First-principles data

At the PBEsol on r2SCAN geometries level, Zn-for-Nb substitution in amorphous Ni60Nb40 (averaged over sites) (remark: not checked against measurements; a learned potential made the glass; only 2 sites gave a value; sites were chosen for an easy hop of the host's atom) shows a binding energy of the solute–V_Nb pair at neighbouring sites (positive = bound) of -0.12 eV and an E_m into a neighbouring V_Nb of 0.46 eV.